Calculated properties

TmAu2 (I4/mmm) by r²SCAN => mean Bader charge on thulium atoms 1.75 e, mean Bader charge on gold atoms -0.87 e